We ran DFT (PBE) on the yttrium cobalt bromide Y$_6$CoBr$_{10}$ (No. 2) (uniaxial strain ∥ [100]: -2%) (remark: doubtful: the cells may differ in a second way, such as a distortion that only some of them made, so their differences needn't come from the stated change) and found that its calculated band gap is 0.00 eV.